[optB88-vdW//rev-vdW-DF2] N-precovered Ru(0001) (5.9 N per nm²) with adsorbed RuCl2(CO), 1.02 nm² cell (remark: the same calculation in rev-vdW-DF2 missed its lab check on clean surfaces; the layer rearranges into a higher form than its reference, and a lower one may exist; an adsorbed state may be short-lived): shift in adsorption energy vs. the clean surface (positive if weaker) = 0.93 eV
[rev-vdW-DF2] AlH(CH3) adsorbed on Al-terminated θ-CuAl2(001) precovered with 2.2 acac per nm², 1.83 nm² cell, acac: acetylacetonate (remark: this method missed its lab check on clean surfaces; the surface itself rearranges; the layer has a lower arrangement that the search missed; the clean surface's cell may differ in width): shift in adsorption energy vs. the clean surface (positive if weaker) = -0.27 eV
[rev-vdW-DF2] N(CH3)3 adsorbed on AlF-precovered Rh(111) with 11.9 AlF per nm², 1.01 nm² cell (remark: this method missed its lab check on clean surfaces; the search may have missed a lower arrangement of the layer; it binds differently on the clean surface): shift in adsorption energy vs. the clean surface (positive if weaker) = 0.95 eV
[r²SCAN+rVV10//rev-vdW-DF2] atomic H coadsorbed with 4.6 preadsorbed CN per nm² on Mo(110), 1.75 nm² cell (remark: the same calculation in rev-vdW-DF2 missed its lab check on clean surfaces; the clean surface's cell may differ in width): shift in adsorption energy vs. the clean surface (positive if weaker) = 0.19 eV
[RPBE//rev-vdW-DF2] Me-amd adsorbed on Al/Ni-terminated NiAl(110) precovered with 4.9 CN per nm², 1.64 nm² cell, Me-amd: N,N'-dimethylacetamidinate (remark: the same calculation in rev-vdW-DF2 missed its lab check on clean surfaces; the clean surface's cell may differ in width): shift in adsorption energy vs. the clean surface (positive if weaker) = -0.22 eV
[r²SCAN+rVV10//rev-vdW-DF2] Ir(acac)3 adsorbed on Ir(111) precovered with 11.2 Al per nm², 1.61 nm² cell, acac: acetylacetonate (remark: the same calculation in rev-vdW-DF2 missed its lab check on clean surfaces; the search may have missed a lower arrangement of the layer; it binds differently on the clean surface): shift in adsorption energy vs. the clean surface (positive if weaker) = 2.36 eV
[optB88-vdW//rev-vdW-DF2] SiH2Cl2 adsorbed on the Cl-precovered Si-terminated C54-TiSi2(111) surface (10.3 Cl/nm²), 1.36 nm² cell (remark: the same calculation in rev-vdW-DF2 missed its lab check on clean surfaces; the surface itself rearranges; the layer rearranges into a lower form than its reference; an adsorbed state may be short-lived; the layer has a lower arrangement that the search missed; may include a further rebuilding of the surface; it binds differently on the clean surface): shift in adsorption energy vs. the clean surface (positive if weaker) = 0.03 eV
[optB88-vdW//rev-vdW-DF2] Ta(CH3O)5 adsorbed on Al-terminated Al3Ta(110) precovered with 7.5 CH3 per nm², 1.86 nm² cell (remark: the same calculation in rev-vdW-DF2 missed its lab check on clean surfaces; an adsorbed state may be short-lived; it binds differently on the clean surface): shift in adsorption energy vs. the clean surface (positive if weaker) = 2.70 eV
[RPBE//rev-vdW-DF2] Mo(CO)6* on Si-terminated tetragonal MoSi2(112) with Cl* preadsorbed at 2.4 nm⁻², 1.65 nm² cell (remark: the same calculation in rev-vdW-DF2 missed its lab check on clean surfaces; an adsorbed state may be short-lived; it binds differently on the clean surface): shift in adsorption energy vs. the clean surface (positive if weaker) = -0.55 eV
[optB88-vdW//rev-vdW-DF2] N2 on the Co/Si-terminated CoSi(100) surface at an initial Si adatom coverage of 15.4 nm⁻², 1.17 nm² cell (remark: the same calculation in rev-vdW-DF2 missed its lab check on clean surfaces; it binds differently on the clean surface): shift in adsorption energy vs. the clean surface (positive if weaker) = 0.82 eV
[RPBE//rev-vdW-DF2] Ni(CO)3 on the Ni/Si-terminated NiSi(111) surface at an initial Si adatom coverage of 5.2 nm⁻², 1.16 nm² cell (remark: the same calculation in rev-vdW-DF2 missed its lab check on clean surfaces; an adsorbed state may be short-lived): shift in adsorption energy vs. the clean surface (positive if weaker) = 0.16 eV